First-principles data

| Compound | Space group | System | Functional | Remark | Result |
|---|---|---|---|---|---|
| Ca6InO8 | Fm-3m | neutral O vacancy (5-fold site), 30-atom cell | r2SCAN | - | density of states within about 0.4 eV of the Fermi level 0.000 states/eV per atom |
| GeZrSSe₃ | P1, triclinic | - | r²SCAN+rVV10 | - | lattice constant a 3.573 Å; lattice constant b 6.591 Å; lattice constant c 7.426 Å; density 4.806 g/cm³; mean distance to the nearest neighbour 2.485 Å; mean distance from Zr to its 6 nearest neighbours 2.672 Å |
| Mn-Sn compound MnSn₄ | Fmmm, orthorhombic | neutral interstitial Mn, 30-atom cell | PBEsol | - | largest shift of a host atom 0.100 Å |
| tantalum molybdenum carbide Ta₄MoC₄ | I4/m, tetragonal | (100) surface plane, 10.4 Å film | PBEsol | - | density of states within about 0.2 eV of the Fermi level 0.482 states/eV per atom |
| Zr₅V₂C₂N₅ | P1, triclinic | neutral vacant N site (site 3 of 5), 28-atom cell, from the pure elements | LDA | doubtful: it includes the strain energy of another functional's geometry | formation energy 4.0 eV |
| YScPt | P-62m | (10-10) surface, 18.3 Å film | r2SCAN | - | density of states within about 0.2 eV of the Fermi level 1.036 states/eV per atom |
| SrZrP2O8 | P-1 | H substituting for O (site 7 of 8), 1 in 32 | r2SCAN | - | net spin moment of the cell 1 μB; largest spin moment on one atom 0.375 μB |
| Pb8Sn2S5Se5 | P-1 | neutral Sn-on-Pb antisite (site 4 of 4), 40-atom cell, from the pure elements | PET-MAD-S 1.6 (machine-learned potential) | doubtful: the cells may differ in a second way, such as a distortion that only some of them made, so their differences needn't come from the stated change | formation energy 0.5 eV |